{"formula": "Nb2CO", "sg": "R-3m", "xc": "WC", "density of states within about 0.4 eV of the Fermi level [states/eV per atom]": 0.345}
{"formula": "B2 Co1 Fe1", "sg": "Pmn2₁", "xc": "RPBE", "density of states within about 0.4 eV of the Fermi level [states/eV per atom]": 0.655, "spin polarisation near the Fermi level [%]": -48.92, "largest spin moment on one atom [μB]": 1.263}
{"formula": "Cl1 Li1 N1 Ta1", "sg": "P6̄m2", "xc": "PW91", "remark": "doubtful", "density of states within about 0.4 eV of the Fermi level [states/eV per atom]": 0.396}
{"formula": "Hf1 V4 Zr1", "sg": "Pmma", "case": "2:2 superlattice", "xc": "SCAN", "density of states within about 0.4 eV of the Fermi level [states/eV per atom]": 1.730}
{"formula": "NaInI₄ (sodium tetraiodoindate)", "sg": "P3m1", "xc": "PBE+D3(BJ)", "density of states within about 0.4 eV of the Fermi level [states/eV per atom]": 0.697}
{"formula": "Ga2SbBi", "sg": "R3m", "xc": "r2SCAN", "density of states within about 0.4 eV of the Fermi level [states/eV per atom]": 0.044}
{"formula": "Cd2 S1 Se2 Sn2 Te1", "sg": "Pmm2", "case": "4:4 superlattice", "xc": "PBEsol", "density of states within about 0.4 eV of the Fermi level [states/eV per atom]": 0.147}
{"formula": "Ge3 Pb1 Si2", "sg": "Imm2", "xc": "SCAN", "density of states within about 0.4 eV of the Fermi level [states/eV per atom]": 0.071}
{"formula": "Ge2 Mo1 Si2 W1", "sg": "P4mm", "case": "2:2 superlattice", "xc": "PBE", "density of states within about 0.4 eV of the Fermi level [states/eV per atom]": 0.189}
{"formula": "dhcp palladium", "sg": "P6₃/mmc", "xc": "PBEsol", "remark": "doubtful", "density of states within about 0.4 eV of the Fermi level [states/eV per atom]": 1.720}
{"formula": "Ge1 Hf1 Si1 V1", "sg": "Pmm2", "xc": "WC", "density of states within about 0.4 eV of the Fermi level [states/eV per atom]": 0.779}
{"formula": "Cu3 Ir1 Pt2", "sg": "P3m1", "xc": "r2SCAN", "density of states within about 0.4 eV of the Fermi level [states/eV per atom]": 0.682, "spin polarisation near the Fermi level [%]": -9.26, "largest spin moment on one atom [μB]": 0.713}
{"formula": "Ni2 Pt1 Si1", "sg": "Pmm2", "xc": "PBEsol", "remark": "doubtful: the average over energy may be far from the value at the Fermi level itself, and can even change the other way", "density of states within about 0.4 eV of the Fermi level [states/eV per atom]": 0.757}
{"formula": "WMoP2Sb2", "sg": "Cm", "xc": "PBEsol", "density of states within about 0.4 eV of the Fermi level [states/eV per atom]": 0.442}
{"formula": "HfTiNb2C2N2", "sg": "P3m1", "case": "1 + 1 superlattice", "xc": "PBEsol", "density of states within about 0.4 eV of the Fermi level [states/eV per atom]": 0.270}
{"formula": "VSnSe2S2", "sg": "P3m1", "case": "2 + 2 superlattice", "xc": "LDA", "density of states within about 0.4 eV of the Fermi level [states/eV per atom]": 0.526, "spin polarisation near the Fermi level [%]": 51.97, "largest spin moment on one atom [μB]": 1.027}
{"formula": "Co1 Ge1 Ni1 Si1", "sg": "Pmm2", "xc": "PW91", "density of states within about 0.4 eV of the Fermi level [states/eV per atom]": 0.478}
{"formula": "Al1 Cu1 Ni1", "sg": "P3m1", "xc": "PBEsol", "density of states within about 0.4 eV of the Fermi level [states/eV per atom]": 0.586}
{"formula": "Hf1 Se8 Ta2 Zr1", "sg": "P2/m", "xc": "r2SCAN", "density of states within about 0.4 eV of the Fermi level [states/eV per atom]": 0.383}
{"formula": "Cu1 I8 In2 Na1", "sg": "P3m1", "case": "1:1 superlattice", "xc": "LDA", "density of states within about 0.4 eV of the Fermi level [states/eV per atom]": 0.749, "largest spin moment on one atom [μB]": 0.000}
{"formula": "Ge1 Si1 Ta1 W1", "sg": "Pmm2", "case": "2:2 superlattice", "xc": "PBE", "density of states within about 0.4 eV of the Fermi level [states/eV per atom]": 0.463}
{"formula": "Ag1 Au1 Sc2 Ta2", "sg": "Cm", "xc": "PBE", "density of states within about 0.4 eV of the Fermi level [states/eV per atom]": 0.683}
{"formula": "Mo1 Ni3", "sg": "Pmmn", "xc": "LDA (VWN)", "density of states within about 0.4 eV of the Fermi level [states/eV per atom]": 0.788}
{"formula": "Mo1 N4 W1 Zr2", "sg": "P6̄m2", "case": "1:1 superlattice", "xc": "WC", "density of states within about 0.4 eV of the Fermi level [states/eV per atom]": 0.427}